monoclinic Mn2ScYCSi2(010) in #8, t_film = 3.7 Å by DFT-PBEsol (remark: doubtful: this method may have relaxed the cell to another structure than the given one) → net magnetic moment μ 0.54 μB/atom
rhombohedral PdCo4(10-11) in #166, t_film = 6.6 Å by DFT-r2SCAN → net magnetic moment μ 1.59 μB/atom
cubic MoNaF6(001) in #225, t_film = 12.6 Å by SOGGA → net magnetic moment μ 0.12 μB/atom
cubic AlMnCrMo in #216 by DFT-PBEsol → net magnetic moment μ 0.50 μB/atom